DFT results

Within DFT-r2SCAN, titanium on the calcium site (Ti(Ca)) in intermetallic Ba3CaPd [R-3m] (1 of 7 replaced) is found to have a cell length a of 8.915 angstrom, a lattice constant c of 10.93 angstrom, an average distance from the dopant site to its 12 nearest neighbors of 4.329 angstrom and a ΔV_atom/V_atom of -1.030 %. Within DFT-r2SCAN, bromine on the oxygen site (Br(O)) (site 2 of 2) in barium strontium oxide Ba2SrO3 [Immm] (dopant: Br, 16.7%) is found to have a cell length a of 3.903 angstrom, a b-axis lattice constant of 5.622 angstrom, a lattice constant c of 12.08 angstrom, an average distance from the dopant site to its 6 nearest neighbors of 3.103 angstrom and a ΔV_atom/V_atom of 11.02 %. the manganese copper telluride MnCu3Te4 [P-43m] was studied in DFT-PBEsol, where its cell length a equals 5.742 angstrom, its ρ equals 6.632 g/cm^3, its mean NN distance equals 2.531 angstrom and its average distance d_avg from Cu to the 4 nearest atoms equals 2.523 angstrom. Within DFT-r2SCAN, Ba3Zn2Ge2 [Immm] is found to have a cell length a of 4.438 angstrom, a b-axis lattice constant of 4.950 angstrom, a lattice constant c of 19.75 angstrom, a ρ of 5.266 g/cm^3, a mean NN distance of 2.956 angstrom and an average distance d_avg from Zn to the 3 nearest atoms of 2.592 angstrom.